CaAl2Si2 (space group P4mm, #99)
functional: PET-OMat-S (machine-learned potential)
heat of formation: -0.14 eV per atom